ωB97M-V/SMD//B3LYP-D4 with no outer waters predicts that the aqueous conversion of [Ce(C6H8N3O2)(H2O)7]²⁺ (tricapped trigonal prismatic, doublet, ligand bound by 1 amine N and 1 carboxyl O, protonated at ring N) to [Ce(C6H8N3O2)(H2O)5]²⁺ (square antiprismatic, doublet, ligand bound by 1 amine N, 1 carboxyl O and 1 ring N, protonated at ring N) (balanced by liquid water; ligand, in any protonation state: L-histidinate) (remark: not checked against measurements) has a change in standard Gibbs free energy at 25 °C of -10.0 kJ/mol.
LAK on r2SCAN geometries predicts that an O atom (bonded to 1 In, 1 Ga and 2 Zn; 3.34 Å from the defect) at interstitial H (charge -1; as a hydroxyl; nearest metals Zn at 2.6 Å, Zn at 2.6 Å, In at 2.6 Å, In at 2.6 Å and Ga at 2.7 Å) in amorphous In-Ga-Zn oxide (In:Ga:Zn = 5:1:3) (remark: such values missed their lab check; a learned potential made the glass; metals trap two of the electrons, and in HSE06 such forms are almost never as stable as charge +1; includes a lasting rearrangement of the glass) has an electric quadrupole coupling constant C_Q of the O-17 nucleus of -2.59 MHz.
r2SCAN+rVV10 predicts that the Arᵢ defect in zinc-blende ZnTe has a d_min(Ar–Zn), q = 0 of 2.75 Å.
harmonic transition-state theory on RPBE//rev-vdW-DF2 gives CH₂CH(a) → CH₂C(a) + H(a) on Ti₅Si₃(0001)-Si/Ti (remark: the program warned about an electronic state) a log10 of the rate constant of the forward reaction in s⁻¹ at 200 °C of 7.0, a log10 of the rate constant of the forward reaction in s⁻¹ at 300 °C of 8.1 and a log10 of the rate constant of the forward reaction in s⁻¹ at 400 °C of 8.9.
r²SCAN predicts that an ordered alloy formed by replacing 1 out of every 16 Mo atoms with In in molybdenum (space group Im3̄m) (neutral Mo15In cell of symmetry Pm-3m, in tension along [100], other stresses relaxed) has a tensile Cauchy stress σ at a strain of 12.5% of 23.7 GPa and a tensile Cauchy stress σ at a strain of 15% of 23.1 GPa.
r2SCAN+rVV10 predicts that the etch step (*Si)(*SiH)2Si• + ClF3(g) → (*Si)(*SiH)2SiF + ClF2(g) (the dangling bond taking F from ClF3) on Si(110) with a monolayer of H (one on each outermost Si atom) (1.25 nm² cell) (remark: this method missed its lab check on barriers; a structure isn't fully relaxed; no saddle was found; other bonds change too; semilocal DFT tends to lower or remove radicals' barriers) has an overall energy barrier (largest increase from any state to a subsequent one, including desorption) of 2.55 eV.
RPBE//r2SCAN+rVV10 gives the reaction InCH3(g) → InCH3* (adsorption of a growth species) on hydrogen-terminated InN(0001) surface (H on three top atoms in four, 1.30 nm² cell) (remark: not checked against measurements) a ΔE_ads (negative when energetically favorable) of -1.41 eV.
r2SCAN ΔSCF on r2SCAN+rVV10 geometries predicts that an N atom (bonded to 2 N, and to Co of the surface) of intact adsorbed benzotriazole on Co(0001) (clean surface) (coverage 1.19 per nm²) (remark: its lab check passed, but had no case like this) has a N 1s core-level binding energy (CLBE, Fermi-level reference, aligned to one measured peak) of 399.33 eV.
r²SCAN gives a Zn atom (bonded to 5 O; 3.52 Å from the defect) at an O vacancy holding one H (charge -1; as H on metal; the missing O was bonded to 1 Ga and 2 Zn; nearest metals Zn at 1.2 Å, Zn at 1.8 Å, Ga at 1.9 Å, Zn at 3.3 Å and Ga at 3.8 Å) in low-density non-crystalline InGaZnO₄ (mass density 5.53 g/cm³) (remark: not checked against measurements; a learned potential made the glass; it may ionize in a larger cell; metals trap two of the electrons, and in HSE06 such forms are almost never as stable as charge +1; without the cell's charged background, about 0.2 eV higher per unit of positive charge; with the core hole its sign may differ) an initial-state Zn 1s binding energy relative to the average for zinc in the defect-free film of -0.12 eV and an initial-state Zn 1s core-level binding energy shift relative to the same atom in the defect-free structure of -0.12 eV.
r2SCAN ΔSCF gives an O atom (neighbours In at 2.02 Å (which has 5 O), In at 2.03 Å (6 O), Zn at 2.09 Å (5 O); 3.99 Å from the defect) at an O vacancy (charge +2; the missing O was bonded to 4 In; nearest metals In at 2.0 Å, In at 2.6 Å, In at 2.6 Å, In at 2.7 Å and In at 3.6 Å) in amorphous In-Ga-Zn oxide (In:Ga:Zn = 4:1:1) (remark: not checked against measurements; a learned potential made the glass; includes a lasting rearrangement of the glass; without the cell's charged background, about 0.2 eV higher per unit of positive charge) an O 1s core-level binding energy shift relative to the O average in the defect-free film of -0.74 eV.
r2SCAN+rVV10 predicts that planar-constrained hexagonal h-Zn₀.₆₇Mg₀.₃₃O doped with Zr on 4.17% of cation sites and charge-balanced by 4.17% cation vacancies (stress-free, one quasi-random Zn28Mg16Zr2O48 cell) (remark: not checked against measurements) has an a-axis lattice constant of 3.449 Å and a c of 4.371 Å.
optB88-vdW//rev-vdW-DF2 gives SiH₃ on the Si-terminated tetragonal MoSi₂(112) surface at an initial Br coverage of 6.5 atoms/nm² (1.24 nm² cell) (remark: the same calculation in rev-vdW-DF2 missed its lab check on clean surfaces; the surface itself rearranges; the layer rearranges into a higher form than its reference, and a lower one may exist; the layer has a lower arrangement that the search missed) a formation energy relative to SiH₄(g) and H₂(g) of -0.10 eV and an adsorption energy difference from the bare surface (positive if weaker) of 0.71 eV.